Simulation summary

At the rev-vdW-DF2 level, the reaction MoCl5* + SiH3* → MoCl4* + SiH3Cl* on Si-terminated hexagonal MoSi2(10-11) (remark: this method missed its lab check; the surface itself rearranges; close to its periodic image, so may depend on the cell's size; only an estimate, as no saddle converged) shows an E_TS − E_IS, with the reactants adsorbed separately as the initial state of 1.21 eV.
According to RPBE//rev-vdW-DF2, the reaction Ru(chd)(CO)3* + O* → Ru(CO)3* + cyclo[CH(O)CH2CH2CHCHCH]* on Ru(0001) precovered with 7.5 O per nm² (1.59 nm² cell, chd: 1,3-cyclohexadiene) (remark: the barrier may be too high, as the path starts above the reactants' lowest state; only an estimate, as no saddle converged) has an E_TS − E_IS, with the reactants adsorbed separately as the initial state of 3.12 eV.
According to rev-vdW-DF2, MoCl4* + AlH2* → AlH2Cl* + MoCl3* on Mo(110) (remark: this method missed its lab check; only an estimate, as no saddle converged) has an E_TS − E_IS, with the reactants adsorbed separately as the initial state of 0.68 eV.
According to RPBE//rev-vdW-DF2, the elementary step MoI4(ads) + Si(ads) → MoI3(ads) + SiI(ads) on the Si-terminated (110) surface of Mo5Si3 has an E_TS − E_IS, with the reactants adsorbed separately as the initial state of 0.52 eV.